Calculated properties

[PBE0@PBE] orthorhombic aluminium oxyfluoride (Pmmn, orthorhombic): calculated smallest direct gap = 8.124 eV
[PET-OMAD-S (machine-learned potential)] monoclinic Cs3TlPb4Br12 (Pm, monoclinic): bulk modulus = 15 GPa
[PET-MAD-S 1.6 (machine-learned potential)] orthorhombic ordered Zr1.5Ti0.5N (Amm2, orthorhombic): formation energy = -1.41 eV per atom
[rev-vdW-DF2] trigonal ordered Mg0.5Cd0.5S0.5Se0.5 (P3m1, trigonal), point defect V_{Cd} (q = 0), 36-atom host supercell (remark: doubtful: the moment doesn't fit the electron count, so bands are partly filled on this k-mesh): net spin moment of the cell = 0.815 μB, largest spin moment on one atom = 0.108 μB
[DFT (PBE)] ε-iron monosilicide, point defect Si_{Fe} (q = 0), 32-atom host supercell: calculated gap between filled and empty levels = 0.000 eV
[HSE06@PBE] monoclinic ordered AlAs0.75Sb0.25 (Cm, monoclinic), (010)-oriented surface, 6.2 Å thick layer: ionization potential = 5.62 eV
[DFT (PBE)] triclinic AgFeGa4Se8 (P1, triclinic), point defect As_{Se} (site 2 of 4), 1 in every 16 substituted: density of states within about 0.4 eV of the Fermi level = 0.341 states/eV per atom, spin polarisation near the Fermi level = -8.59 %, net spin moment of the cell = 7.617 μB, largest spin moment on one atom = 3.225 μB
[DFT (PBEsol)] Au3Zn (Pm-3m), (111) surface, 9.3 Å film: mean distance to the nearest neighbour = 2.824 Å, distance between the film's outermost nuclei = 7.042 Å, shortest distance between two atoms = 2.813 Å